crystal  symmetry  method  result
NbVO5  Pnma, #62  HSE06  calculated direct gap E_g^dir 3.31 eV; calculated fundamental gap including spin–orbit effects 3.27 eV
CaYPd6B  F-43m, #216  r2SCAN  net magnetic moment μ 0.00 μB/atom